DFT-PBEsol predicts that the point defect Sb(Ge) (site 3 of 5) in Ge5Si2C in Pm (1 in 20) has a density of states within about 0.4 eV of the Fermi level of 0.149 states/eV per atom.
r2SCAN+SOC predicts that the point defect Ge(In) in InY4S2 in P21/m (1 in 4) (remark: doubtful: it includes the strain energy of another functional's geometry) has a substitution energy of -0.5 eV.
HSE12s gives the (110) In4CuAg2 surface in C2/m (4.1 Å film) (remark: doubtful: it includes the strain energy of another functional's geometry) a surface energy of 0.7 J/m2.
PET-OMat-S (machine-learned potential) predicts that Nb2Cr2C3Si in P3m1 has an elastic constant C44 of 137.1 GPa and a Poisson's ratio (Hill average) of 0.274.
DFT-PBEsol gives Lu substituting for V (5-fold site) in V2O5 in P-1 (1 in 8) a theoretical widest gap near the Fermi level of 1.459 eV and a theoretical gap between filled and empty levels of 0.000 eV. In the lab, undoped V2O5 (Pmmn) shows a band gap of 2.17 eV.
DFT-r2SCAN predicts that the (100) In5Ti2 surface in P4/mbm (9.9 Å film) has a density of states within about 0.2 eV of the Fermi level of 0.835 states/eV per atom.
PBEsol+SOC gives the (110) FeNi3 surface in P4/mmm (3.5 Å film) a surface energy of 2.6 J/m2.
DFT-HSE06 predicts that the point defect V(Te)^0 in Pt2S2SeTe in P2/m (24-atom cell, from the pure elements) (remark: doubtful: it includes the strain energy of another functional's geometry) has a defect formation energy of 1.1 eV.